clean (110) facet of W, trichloro(cyclopentadienyl)hafnium adsorbed on a full inhibitor layer of (dimethylamino)trimethylsilane (bound by SiMe3(NMe2) → SiC5H14N* + ½ H2; 2.0 per nm²), less one molecule per cell,, surface cell area 1.48 nm², p = 10 Pa by transition-state theory on optB88-vdW//r2SCAN+rVV10 (remark: not checked against measurements; with estimated vibrations) => log10(equilibrium coverage) of the molecularly adsorbed species at 250 °C, as a fraction of sites and with reactions neglected 0.0
gas-phase ion-pair formation e⁻ + Pt(PMe3) → Pt⁻ + PMe3⁺ + e⁻ by r2SCAN-D4//ωB97X-D3(BJ) (remark: not checked against measurements; includes a large, rough spin-orbit shift) => thermochemical threshold at 0 K 8.94 eV
normal Si-O bond near the amorphous SiO<sub>2</sub>/amorphous InGaZnO<sub>4</sub> interface (model 2), 2.1 Å into the amorphous SiO2 from interface 1, total charge 0, reaction: Si-O + HCl → Si-Cl + H-O by r²SCAN (remark: one path at one site in one model; may include a change elsewhere in the stack; not checked against measurements) => ΔE‡ (forward) 1.53 eV, reverse activation energy 0.27 eV, energy of reaction (final minus initial state) 1.26 eV
β-N<sub>4</sub>Si<sub>3</sub> (P6<sub>3</sub>/m, #176), interstitial Fe, spin state with total moment 3 μB for defect charge +1 and 2 μB for defect charge 0 by HISS (remark: this method missed its lab check) => (+/0) defect level above the top of the valence band 5.52 eV, donor ionization energy (+/0) 1.11 eV
hydroxylated monoclinic HfO2(-111), with 2.3 terminal OH and 2.3 bridging OH per nm², C atom (in C8H20HfN2; bonded to 2 H, N and C; one of 4 alike) of the adsorbed product of the step O-H* + O-Hf(NEt2)3* → (O)2Hf(NEt2)2* + HNEt2 (earlier: Hf(NEt2)4 binds at O-H and loses NEt2 as HNEt2), coverage 0.76 per nm² by HSE06 ΔSCF on r2SCAN+rVV10 geometries (remark: not checked against measurements; the product may have lower forms) => core-level C 1s binding-energy shift (relative to C bonded to 2 H, N and C in gaseous Hf(NEt2)4) -0.49 eV
orthorhombic NiSi (Pnma, #62), MnP-type, b < a < c, uniaxial compression along [010], all other stress components relaxed by r²SCAN => lowest elastic wave modulus when strained 4% in compression 17.4 GPa
hydrogen interstitial (H_i) in amorphous Ga-Zn oxide with Ga:Zn = 1:5, site average, E<sub>F</sub> at the conduction-band edge, referenced to ½H<sub>2</sub> by r²SCAN (remark: a learned potential made the glass; not checked against measurements; some of its traps are shallow in r2SCAN, and may ionise in a larger cell) => formation energy in charge state -1 0.63 eV
4H-CSi, vacant C site adjacent to a Cl-for-C substitution, both defect sites at hexagonal (h) C positions, net magnetization 1 μB in charge state +2 and 0 μB in charge state +1, with charge state +2 in a metastable structure by r²SCAN (remark: such values missed their lab check) => Franck–Condon relaxation energy in charge state +2 after a vertical transition from charge state +1 0.46 eV, Huang–Rhys factor for lattice relaxation after the charge-state change +1 → +2, evaluated in charge state +2 10, effective phonon energy ħΩ in charge state +2, along the +2/+1 configuration coordinate 40 meV, Franck–Condon relaxation energy in charge state +1 after a vertical transition from charge state +2 0.50 eV, Huang–Rhys factor for lattice relaxation after the charge-state change +2 → +1, evaluated in charge state +1 10, effective phonon energy ħΩ in charge state +1, along the +2/+1 configuration coordinate 44 meV
cluster of 4 Sn atoms on adsorbate-free tetragonal W<sub>2</sub>N(001) isostructural with β-Mo<sub>2</sub>N, lowest-energy structure found, unreacted with the surface by r2SCAN+rVV10 (remark: this method missed its lab check; the program warned about an electronic state; the slab's magnetism may be an artefact; the surface is metastable, as it has a lower form) => energy to remove one atom from the cluster as an isolated adatom -0.20 eV
a free-standing (0001) film of 10 cation layers cut from wurtzite (P63mc) AlN, 2×2 cell, with 3 × (OH⁻ added on the positive face and H⁺ added on the negative face) per 33 Å² cell by LDA on r2SCAN+rVV10 geometries (remark: not checked against measurements; sensitive to the arrangement of H) => vacuum level step across the film (positive-polarization side minus negative-polarization side) 2.62 eV
hexagonal AsGa (P6<sub>3</sub>mc, #186), slip by [0001] on (10-10), glide plane in the 2.31 Å interlayer gap by r²SCAN => magnitude of the slip displacement vector 6.589 Å
conversion of SiF(SiH<sub>3</sub>)<sub>3</sub> and H<sub>2</sub>O to SiF(OH)(SiH<sub>3</sub>)<sub>2</sub> and SiH<sub>4</sub> in an aqueous medium, 1 M in pure H2O, no dissociation, no explicit solvent waters by LC-ωPBE-D3(BJ)/SMD//B3LYP-D4 (remark: checked against only a few measurements) => Gibbs free energy of reaction at 25 °C -87.3 kJ/mol
gas-phase reaction TiCl3 → TiCl2 + Cl by ωB97M(2)//PBE0-D3(BJ) => 298 K enthalpy of reaction 433.6 kJ/mol
orthorhombic CuSnZr (Pnma, #62), r²SCAN geometry, b < a < c setting by HSE => product of bulk resistivity and electron mean free path for current along a, with constant mean free path 15.0 ×10⁻¹⁶ Ω m², ρ₀λ product along b (constant mean free path approximation) 28.4 ×10⁻¹⁶ Ω m², c-axis ρ₀λ figure of merit in the constant-mean-free-path approximation 30.4 ×10⁻¹⁶ Ω m², ρλ (constant λ, from direction-averaged σ) 22.3 ×10⁻¹⁶ Ω m²
gas-phase reaction GeF4(NHMe2) → GeF4 + HNMe2 by a collision-limit estimate on PBE0-D3(BJ) (remark: not checked against measurements) => log10 of an upper bound on the high-pressure rate constant in s⁻¹ at 200 °C 8.4, log10 of an upper bound on the high-pressure rate constant in s⁻¹ at 300 °C 10.1, log10 of an upper bound on the high-pressure rate constant in s⁻¹ at 400 °C 11.3
a free-standing (100) film of 6 cation layers cut from polar orthorhombic (Pca21) Hf0.5Zr0.5O2, polar axis c, Hf and Zr in alternate planes, at +3% biaxial strain, bare by r2SCAN+rVV10 (remark: not checked against measurements; it may have no barrier to the lower form; only metastable) => mean d(M–O_2c) at the P⁺ surface 1.96 Å, mean Bader charge of 2-coordinate oxygen at the positively polarised face -1.20 e, mean d(M–O_3c) at the P⁺ surface 2.16 Å, mean Bader charge of 3-coordinate oxygen at the positively polarised face -1.35 e
gaseous SiF2(NHMe), name: difluoro(methylamido)silicon by r2SCAN-D4//ωB97X-D3(BJ) (remark: not checked against measurements) => IE_v 8.51 eV, adiabatic IE 7.41 eV, vertical electron affinity (VEA) 0.65 eV, EA_adiab 1.48 eV, vertical detachment energy of the anion 2.30 eV
gas-phase dissociative ionization e⁻ + Ni(vtms)(CO)2 → Ni(vtms)(CO) + CO⁺ + 2 e⁻, vtms: vinyltrimethylsilane by PBE0-D3(BJ)//ωB97X-D3(BJ) (remark: not checked against measurements) => thermochemical threshold at 0 K 15.61 eV
cubic Ir<sub>2</sub>P (Fm-3m, #225) by rev-vdW-DF2 => d<sub>min</sub>(Ir-Ir) 2.787 Å, minimum Ir-P distance 2.414 Å
HF<sub>2</sub>⁻ attack on a ZrF<sub>3</sub>-OZr(OH)<sub>3</sub> cluster representing ZrO<sub>2</sub> with Zr–O bond rupture in aqueous medium, 3 extra explicit H2O, [etchant] = 1 M, incoming ligand coordinates to the metal first by ωB97M-V/SMD//B3LYP-D4 (remark: this method missed its lab check; includes the metal's uptake of water; the metal may hold too few waters; forms with a further bridge, which can be much lower, were left out) => electronic energy ΔE of the prereaction complex referenced to the free reactants -173.9 kJ/mol, electronic energy of TS1 (Zr–F bond formation and H transfer) relative to the separated reactants -143.6 kJ/mol, ΔE<sub>elec</sub>(separated reactants → IM1, bond unbroken, new metal-bound group other than H2O) -225.6 kJ/mol, electronic energy of the second transition state relative to the separated reactants (Zr-F forms and H transfer) -174.4 kJ/mol, electronic energy, with respect to the isolated reactants, of the second intermediate with the bond unbroken and a new group other than H2O bound to the metal centre -257.1 kJ/mol, relative electronic energy of TS3 (transfer of 2 H, separated reactants = 0) -209.6 kJ/mol
H<sub>3</sub>PO<sub>4</sub>-assisted hydrolysis of the Si–O bond in the silicon oxynitride cluster model Si(NH<sub>2</sub>)<sub>3</sub>-OSiH<sub>3</sub> in aqueous solution, microsolvated by 3 extra waters, 1 mol/L etchant, associative route by LC-ωPBE-D3(BJ)/SMD//B3LYP-D4 (remark: this method missed its lab check) => ΔG(separated reactants → adduct Int4) at 25 °C -54.3 kJ/mol, Gibbs energy of the fifth transition state relative to the separated reactants (Si-O forms and H transfer, 25 °C) -29.9 kJ/mol, Gibbs free energy of the fifth intermediate (adduct) relative to the separated reactants at 25 °C -95.2 kJ/mol, Gibbs energy of the sixth transition state relative to the separated reactants (Si-O breaks and H transfer, 25 °C) -22.7 kJ/mol, ΔG(separated reactants → product complex) at 25 °C -54.7 kJ/mol
gas-phase ion-pair formation e⁻ + IrCp(CO)2 → Ir(CO)2⁻ + Cp⁺ + e⁻ by r2SCAN-D4//ωB97X-D3(BJ) (remark: not checked against measurements) => thermochemical threshold at 0 K 10.02 eV
gas-phase reaction In(NH2)2(NMe2) → In(NH2)2 + NMe2 by ωB97M(2)//PBE0-D3(BJ) (remark: not checked against measurements) => bond dissociation enthalpy (BDE) at 298 K 245.8 kJ/mol
clean TiN(100), F atom (bonded to B) of intact adsorbed BF3, adsorbed at an areal density of 0.86/nm² by RPBE ΔSCF on r2SCAN+rVV10 geometries (remark: not checked against measurements) => F 1s binding energy shift relative to F bonded to B in gas-phase BF<sub>3</sub> (work function of the adsorbate-free surface added) -5.18 eV